formula & space group & system & method & remark & substitution energy [eV] \\
\hline
TiS3 & P2_1/m, no. 11 & scandium-for-titanium substitution (Sc_{Ti}), 1 of 8 replaced & BEEF-vdW & - & -0.18 \\
YCoC & P4_2/mmc, no. 131 & nitrogen-for-carbon substitution (N_{C}), 1 of 8 replaced & HSE06 & doubtful: it includes the strain energy of another functional's geometry & -2.18 \\
ZrSiC2 & P3m1, no. 156 & tantalum-for-zirconium substitution (Ta_{Zr}), 1 of 9 replaced & PET-OMAD-S+D3(BJ) (machine-learned potential) & - & -0.17 \\
SrCaRu2O6 & Amm2, no. 38 & hydrogen-for-oxygen substitution (H_{O}) (site 2 of 4), 1 of 18 replaced & r²SCAN & - & 2.97 \\
La5Pt2Sn & Fmmm & K substituting for La (3-fold site), 1 in 20 & r²SCAN & - & 1.41 \\
chalcopyrite CuGaTe2 & - & lead-for-gallium substitution (Pb_{Ga}), 1 of 8 replaced & SOGGA11 & - & 1.02 \\
V3Ni & Pm-3n, no. 223 & bismuth-for-nickel substitution (Bi_{Ni}), 1 of 8 replaced & PBEsol & - & 2.23 \\
Cu7In & Fm-3m, no. 225 & lithium-for-copper substitution (Li_{Cu}) (next to 10 Cu and 2 In), 1 of 28 replaced & HSE06 & doubtful: it includes the strain energy of another functional's geometry & -0.31 \\
ZrNiCuZn & F-43m & Pt substituting for Ni, 1 in 8 & TM & doubtful: it includes the strain energy of another functional's geometry & -0.83 \\
W2NCl8 & P-1 & Br substituting for Cl (site 4 of 4), 1 in 24 & PET-MAD-S 1.6 (machine-learned potential) & doubtful: it includes the strain energy of another functional's geometry & 0.40 \\
ZnAlPS & R3m, No. 160 & boron dopant on a zinc site, 1 in 16 & PET-OMat-S (machine-learned potential) & - & 2.54 \\
Cu2AlTeSe2 & Cm, no. 8 & chlorine-for-tellurium substitution (Cl_{Te}), 1 of 6 replaced & r²SCAN+rVV10 & doubtful: it includes the strain energy of another functional's geometry & -1.17 \\
SrMnP & P4/nmm, no. 129 & chromium-for-manganese substitution (Cr_{Mn}), 1 of 8 replaced & PBEsol & - & 0.39 \\
orthorhombic AgAlO2 & - & sulfur-for-oxygen substitution (S_{O}) (3-fold site), 1 of 16 replaced & HSE06 & doubtful: two programs disagree under PBEsol & 2.52 \\
Ta2NbMoS8 & Pmm2 & Te substituting for S (next to 2 Mo and 1 Ta), 1 in 16 & HSE06+D3(BJ) & - & 1.02 \\
MAX-phase Mo2GaC & - & hafnium-for-molybdenum substitution (Hf_{Mo}), 1 of 16 replaced & PBEsol & - & -1.32 \\
Ge5Si7 & P2, no. 3 & gallium-for-germanium substitution (Ga_{Ge}) (site 1 of 3), 1 of 10 replaced & AM05 & doubtful: it includes the strain energy of another functional's geometry & 0.45 \\
Hf5IrGa2 & Fmmm & Sc substituting for Hf (6-fold site), 1 in 20 & MS-B86bl & doubtful: it includes the strain energy of another functional's geometry & 0.04 \\
D022 VAl3 & I4/mmm & Y substituting for V, 1 in 9 & BEEF-vdW & doubtful: it includes the strain energy of another functional's geometry & 1.11 \\
HfNb2C3 & P-3m1, no. 164 & molybdenum-for-niobium substitution (Mo_{Nb}), 1 of 8 replaced & PET-MAD-S 1.6 (machine-learned potential) & - & 1.53 \\
Ge13Si3 & R3m & Pb substituting for Ge (site 9 of 13), 1 in 39 & PBEsol & doubtful: it relaxed to a cell whose proportions differ from the given one's by over 8% & 1.01 \\
InGa3P2Sb2 & P-4m2, no. 115 & silicon-for-gallium substitution (Si_{Ga}) (next to 4 Sb), 1 of 12 replaced & optB88-vdW & doubtful & 1.05 \\
UNiB4 & I4/mmm, no. 139 & phosphorus-for-boron substitution (P_{B}) (3-fold site), 1 of 32 replaced & r²SCAN & doubtful: it includes the strain energy of another functional's geometry & 0.34 \\
Nb5C4N & R-3m, no. 166 & oxygen-for-nitrogen substitution (O_{N}), 1 of 4 replaced & r²SCAN+D3(BJ) & doubtful: it includes the strain energy of another functional's geometry & -1.70 \\